Simulation summary

When a substitutional ruthenium impurity at the silicon site (RuSi) in silicon carbodiimide nitride [Aea2, orthorhombic] is calculated with r2SCAN, the d_min(Ru–N), q = +1 is 1.85 Å, the Ru displacement from the ideal lattice site, charge state +1 is 0.20 Å, the d_min(Ru–N), q = 0 is 1.88 Å, the Ru displacement from the ideal lattice site, charge state 0 is 0.26 Å, the d_min(Ru–N), q = -1 is 1.98 Å and the Ru displacement from the ideal lattice site, charge state -1 is 0.37 Å.